Task: estimate the r2SCAN result for rhombohedral Y2Fe3Ni (No. 166).
Answer: magnitude of the Ni quadrupole coupling constant 8.49 MHz and highest-frequency Ni NQR line 4.24 MHz